compound  symmetry  case  theory  mean distance from C to 2 Si neighbours (for the defect's C) [Å]
alpha-quartz SiO2  P3221  C on O's site next to interstitial K, charge +1, C1 symmetry  HSE06 at r2SCAN's lattice  1.820